DFT results

- reaction Ir(C2H4)2(acac)* → Ir(C2H4)(acac)* + C2H4* on Ir(211) precovered with 1.6 acac per nm², 1.82 nm² cell, acac: acetylacetonate: rev-vdW-DF2 (remark: this method missed its lab check on clean surfaces' barriers; the layer has a lower arrangement that the search missed; the barrier may be too high, as the path starts above the reactants' lowest state; the layer rearranges into a higher form than its reference, and a lower one may exist; the search may have missed a lower arrangement of the layer; DFT didn't follow the whole path) activation barrier from the adsorbed reactant 0.62 eV, energy of the transition state relative to the gas-phase reactant -1.71 eV
- ordered Hf0.5Zr0.5O2 in #7, Ta_Hf center, polar orthorhombic phase, Hf and Zr in alternate (001) planes, charge -2, spin 1/2, about C1 symmetry, nucleus: O with 2 Zr at 2.03 to 2.12 Å and 1 Ta at 2.06 Å, 2.06 Å from the atom with the most spin: PBEsol on HSE06 geometries (remark: this charge is never the stable one) isotropic ¹⁷O hyperfine coupling a -1.93 MHz, axial ¹⁷O hyperfine coupling b (A∥ = a + 2b) -4.75 MHz, quadrupole coupling eQVzz/h of ¹⁷O 2.19 MHz, net spin on the atom (in its Voronoi cell) 0.053 electrons
- a-InGaZnO (In:Ga:Zn = 3:1:1), O atom (bonded to 3 In; 3.96 Å from the defect) at interstitial H (charge -1; as H on metal; nearest metals In at 1.9 Å, In at 2.0 Å, Zn at 2.7 Å, Ga at 2.9 Å and In at 3.4 Å): DFT (r2SCAN) (remark: not checked against measurements; a learned potential made the glass; usually not the lowest form at this charge; without the cell's charged background, about 0.2 eV higher per unit of positive charge; with the core hole its sign may differ) initial-state O 1s binding-energy shift (relative to its element's mean in the defect-free film) -0.35 eV, initial-state O 1s binding-energy shift (relative to the same atom without the defect) -0.04 eV
- ordered Mg0.25Zn0.75Se in #215, vanadium incorporated on the Zn sublattice, alloy with ordered site occupancies: DFT (r2SCAN) unpaired electrons (charge +1) 2, unpaired electrons (charge 0) 3, local moment on the V atom (charge +1, in its PAW sphere) 1.93 μB, local moment on the V atom (charge 0, in its PAW sphere) 2.55 μB
- tetragonal SrTiO3 in I4/mcm, Ir on Ti's site, charge +2, spin 3/2, about C1 symmetry, nucleus: Sr with 12 O at 2.66 to 2.83 Å, 3.37 Å from the atom with the most spin: r2SCAN on HSE06 geometries (remark: some of the distortion may be the host's own; the isotropic part lacks core polarization) isotropic ⁸⁷Sr hyperfine coupling a -1.39 MHz, axial ⁸⁷Sr hyperfine coupling b (A∥ = a + 2b) -0.17 MHz
- ordered Mg0.125Zn0.875Se in #216, Si_i center, alloy with ordered site occupancies: hybrid DFT (HSE06) (remark: a lower state may be missing; the guest may have taken a host atom's site; a further charge may be stable; this method missed its lab check) highest stable charge 4 e
- polar orthorhombic (Pca21) ZrO2 with Ga on 6.25% of the cation sites and compensating vacancies on 1.56% of the O sites, clamped to the polar phase's (111) plane at -1% biaxial strain, in its own lowest orientation, one quasi-random Zr30Ga2O63 cell: r2SCAN+rVV10 (remark: the best-oriented polar phase is strongly distorted) effective coordination number of Ga 4.3, mean bond length of Ga 1.908 Å, effective coordination number of Zr 6.5, mean bond length of Zr 2.133 Å, effective coordination number of O 3.2, mean bond length of O 2.119 Å
- GaAs(110), with one OH on each top Ga and one H on each top As, band of the antisymmetric C-H stretch of CH3 bonded to Si (6 modes per cell) at the reacting site after the step O-H* + SiMe3(NMe2) → O-SiMe3* + HNMe2, 1.4 nm² cell: r2SCAN+rVV10 (remark: not checked against measurements; the product may have lower forms) infrared intensity (per cell, field normal to the surface) 31 km/mol
- (100) face of bare copper, ordered monolayer of the carboxylic acid C7H5F9O2 (R-COOH → RCOO* + ½ H2, R = 1H,1H,2H,2H-perfluorohexyl): rev-vdW-DF2 (remark: this kind of calculation missed its lab check) packing density with the lowest energy per molecule (out of 2.25, 2.63 and 3.16) 2.25 molecules/nm²
- O-vacancy defect near the interface between Al2SiO5 and GaN(0001), 0.8 Å into the amorphous Al2SiO5 from interface 1, the Ga face, (0001), of GaN against Al2SiO5, total charge 0, reaction: the O vacancy + H2 → 2 H on its cations: r2SCAN+rVV10 + transition-state theory with a kT/h prefactor (remark: one path at one site in one model; the reactants have a lower arrangement; not checked against measurements) log10 of the zero-point-corrected forward rate per second (at 125 °C) 9.0, log10 of the zero-point-corrected forward rate per second (at 400 °C) 10.8
- dimerized Si(100) (2×1) with a monolayer of Cl, one on each dimer atom, F atom (bonded to Si of the surface; 1.4 Å below the adsorbate-free surface's top heavy atom) of reacted SF4 (split into F2S (with no bond to the surface) and 2 × F (on Si)), at a coverage of 0.85/nm²: PBEsol ΔSCF on r2SCAN+rVV10 geometries (remark: its lab check passed, but had no case like this; other products may be lower) core-level F 1s binding energy (from the vacuum level of the adsorbate-free surface, calibrated to one measured line) 691.41 eV
- θ-Al2O3, (Si_Al–Si_Al) defect complex, charge -1, spin 1/2, on the Al site with 4 O at a mean 1.77 Å and the Al site with 6 O at a mean 1.93 Å, about Cs symmetry, nucleus: O with 4 Al at 1.82 to 2.00 Å, 3.71 Å from the atom with the most spin, mean of 2 alike: PBEsol on HSE06 geometries (remark: this charge is never the stable one) isotropic ¹⁷O hyperfine coupling a -35.3 MHz, axial ¹⁷O hyperfine coupling b (A∥ = a + 2b) -3.19 MHz, quadrupole coupling eQVzz/h of ¹⁷O -0.94 MHz, net spin on the atom (in its Voronoi cell) 0.033 electrons